Calculated properties

According to rev-vdW-DF2, Pt_6 cluster on the hydroxylated (-111) surface of monoclinic HfO₂ with 2.3 nm⁻² terminal OH and 2.3 nm⁻² bridging OH (lowest form found, unreacted with the surface) (remark: the same calculation in r2SCAN+rVV10 missed its lab check; rests on an intact structure that is metastable against reacting with the surface; the program warned about an electronic state) has an Eb = (E_slab + n E_atom − E_cluster/slab)/n of 4.23 eV.
At the ωB97M-V//r²SCAN+rVV10 level, the reaction O-SbI2* + H2O → O-SbI(OH)* + HI (co-reactant's ligand exchange; following O-H* + SbI3 → O-SbI2* + HI; the grafted Sb is bonded to one O of the surface) on alpha-cristobalite SiO₂ (101) surface, single silanol coverage 4.9 /nm² (1.63 nm² cell) (remark: not checked against measurements) shows an adsorption energy prior to reaction, negative for binding of -0.67 eV, a ΔE_rxn from the separated reactants to the separated products of 0.61 eV, an energy of reaction from isolated reactants to adsorbed products, before any product desorbs of 0.36 eV and a product desorption energy of 0.25 eV.
At the transition-state theory on r²SCAN+rVV10 level, the reaction P=O + H2 → P(H)-OH of one molecule with one P=O bond in P-doped silica glass (PSG, atomic P/Si = 1/8, Si₃₂P₄O₇₄ supercell) (at one 1.45 Å bond picked as typical, with the attacked P bonded to O at 1.45, O at 1.57, O at 1.58 and O at 1.58 Å, and the double bond's O to 1 P) (remark: not checked against measurements; the glass is a bond-switching model; may be several orders of magnitude too high; no tunnelling or back reaction) shows a log10 rate coefficient (s⁻¹, molecule already at the bond, 25 °C) of -26.6 and a log₁₀ of the pseudo-first-order rate constant per bond in s⁻¹, in equilibrium with gas at 1 bar and 25 °C of -30.5.
At the LAK on r²SCAN geometries level, Bi-doped InSb (F-43m, 4.5×10²⁰ cm⁻³, 3.12% of Sb sites substituted) (periodic array of neutral dopants, at the undoped r2SCAN+rVV10 lattice, no spin-orbit coupling) (remark: not checked against measurements) shows a number of free charge carriers in the host bands per impurity atom of 0.00.
According to HSE06 hybrid DFT, the (Zn_Al–Zr_Al) defect complex in wurtzite AlN (P6₃mc) (charge -1, spin 1/2, about Cs symmetry, nucleus: Zr with 5 N at 1.99 to 2.70 Å, part of the defect and with the most spin) has a spin-up minus spin-down electron count in the atom's Voronoi cell of 0.628 electrons, a s-projected spin magnetization within the atom's PAW sphere of 0.043 electrons, a p-projected spin magnetization within the atom's PAW sphere of -0.003 electrons, a d-projected spin magnetization within the atom's PAW sphere of 0.436 electrons and a f component of the site's PAW-sphere spin magnetisation of 0.001 electrons.
At the r2SCAN meta-GGA level, an O atom (bonded to 2 Ga and 1 Zn; 3.55 Å from the defect) at interstitial H (charge +1; as a hydroxyl; nearest metals Ga at 2.4 Å, Ga at 2.4 Å, Zn at 2.6 Å, Zn at 2.7 Å and In at 2.8 Å) in amorphous oxide with a metal composition of In:Ga:Zn = 1:2:1 (remark: not checked against measurements; a learned potential made the glass; without the cell's charged background, about 0.2 eV higher per unit of positive charge; with the core hole its sign may differ) shows a ΔEB(O 1s, initial state) with respect to the pristine-film O average of 0.34 eV and an O 1s BE shift (initial state only, same atom, defective minus pristine) of 0.26 eV.
At the HSE06 hybrid DFT level, the (Sc_Zr–Hᵢ) defect complex in monoclinic ZrO₂ (P2₁/c) (charge +1, spin 1/2, about C1 symmetry, nucleus: Zr with 7 O at 2.02 to 2.29 Å, 2.18 Å from the atom with the most spin) (remark: a lower, rearranged state exists; the isotropic part is numerically unsure by about 3 MHz; the isotropic part lacks core polarization) shows an A(⁹¹Zr) principal value (smallest in magnitude) of 10.5 MHz, a ⁹¹Zr principal hyperfine coupling constant of intermediate magnitude of 11.4 MHz and a largest-magnitude principal value of the ⁹¹Zr hyperfine tensor of 12.5 MHz.
At the r²SCAN+rVV10 + harmonic transition-state theory on rescaled r²SCAN geometries and vibrations level, diffusion of interstitial helium in cubic Ta (Im-3m) (under 1 bar of He, as if the solution stayed dilute and no compound formed) (remark: not checked against measurements; rough, as the barrier is comparable to kT) shows a log₁₀[Φ/(atoms m⁻¹ s⁻¹)] at 100 °C of -31.2, a log₁₀[Φ/(atoms m⁻¹ s⁻¹)] at 400 °C of -10.1 and a log₁₀[Φ/(atoms m⁻¹ s⁻¹)] at 800 °C of -0.3.
At the HSE06 on r²SCAN geometries level, ZnSe (F-43m) with Na on 3.12% of the Zn sites (6.9×10²⁰ cm⁻³) (periodic array of neutral dopants, at the undoped r2SCAN lattice, no spin-orbit coupling) (remark: this method missed its lab check) shows a calculated doping-induced change in the separation of the host-like conduction and valence band edges of 0.010 eV.
At the r2SCAN meta-GGA level, a Ga atom (bonded to 5 O; 3.97 Å from the defect) at an O vacancy holding two H (charge 0; as two H on metals; the missing O was bonded to 1 Ga and 2 Zn; nearest metals Ga at 1.8 Å, Zn at 2.0 Å, Zn at 2.1 Å, Zn at 2.8 Å and Zn at 3.7 Å) in amorphous Ga-Zn oxide (Ga:Zn = 1:1) (remark: such values missed their lab check; a learned potential made the glass) shows a quadrupole interaction constant C_Q of the ⁷¹Ga nucleus of -26.9 MHz and an EFG asymmetry parameter η of 0.51.
According to harmonic transition-state theory on rev-vdW-DF2, the dissociation of MoCl₅* into MoCl₄* and Cl* on the Si-terminated (112) surface of tetragonal MoSi₂ precovered with 4.8 Cl atoms/nm² (1.24 nm² cell) (remark: this method missed its lab check on clean surfaces' barriers; the surface itself rearranges; the layer rearranges into a higher form than its reference, and a lower one may exist; may be too fast, as any rise to the separated fragments isn't counted) has a log10 of the probability of reaction per impinging gas molecule at 300 °C, provided the layer does not block it of -0.3.
According to r²SCAN on HSE06 geometries, the point defect Ni_Ge in rutile GeO₂ (P4₂/mnm) (charge -2, spin 1, about D2h symmetry, nucleus: O with 2 Ge at 1.80 Å and 1 Ni at 2.00 Å, 2.0 Å from the atom with the most spin, mean of 2 alike) (remark: in a test radical the isotropic part was over 25% off the all-electron value) has an a_iso(¹⁷O) of -38.1 MHz and an electron–nuclear dipolar coupling constant T for ¹⁷O (A∥ = A_iso + 2T) of -3.62 MHz.
At the r²SCAN+rVV10 level, the etch step (*Ge)2GeCl2 → the surface without it + GeCl2(g) (GeCl2 leaving; once the site has reacted with 1 HCl) on H-terminated Ge(100)-(2×1) (one H per dimer atom) (1.28 nm² cell) (remark: its k-points omit Γ, so the gap may be too wide) shows a highest occupied level of the slab relative to the vacuum level before reaction of -5.25 eV, a slab LUMO energy vs. vacuum before the reaction step of -3.76 eV, a highest occupied energy level of the slab relative to vacuum after the reaction step and removal of any gaseous product of -5.07 eV and an E_LUMO of the reacted slab (E_vac = 0, any gas product removed) of -4.61 eV.
According to PBEsol on HSE06 geometries, the (B_C–B_Si) defect complex in 3C-SiC (F-43m) (3C polytype, charge -1, spin 1/2, about C3v symmetry, nucleus: C with 1 B at 1.70 Å and 3 Si at 1.89 to 1.90 Å, 2.93 Å from the atom with the most spin, mean of 3 alike) has an isotropic ¹³C hyperfine coupling constant of 9.06 MHz, a ¹³C anisotropic hyperfine parameter b (A∥ = a + 2b) of 5.01 MHz and a spin-up minus spin-down electron count in the atom's Voronoi cell of 0.048 electrons.
According to r²SCAN+rVV10, one Ar atom in amorphous HfAl2O5 (at one cell's bottleneck, centred 1.09 Å from the nearest atom of the undisturbed glass, closest contact Ar to O 2.43 Å) (remark: not checked against measurements; a learned potential made the glass; bonds of the glass change; one of the path's saddles is unconfirmed, so the barrier may be too low) has a permeation activation energy EP (maximum along the most favorable pathway through the glass, measured from the free gas) of 5.52 eV, a diffusion energy barrier ΔE_diff (top of the easiest pathway through the glass, with the lowest-energy site as zero) of 3.69 eV and a ΔZPE (permeation barrier) of 0.03 eV.
At the ωB97M-V/SMD//B3LYP-D4 level, aqueous HF-assisted peracetic acid oxidation of the Ge-H bond of Ge(SiH₃)₃-H, a cluster model for SiGe (3 further explicit waters, etchant at 1 mol/L, its parts already together, one-step oxidation) (remark: this method missed its lab check; probably too high, as this functional overestimates saddles with a long O-O bond) shows an electronic energy of the transition state relative to the separated reactants (Ge-O forms, H-O forms, Ge-H breaks and O-O breaks) of 82.2 kJ/mol.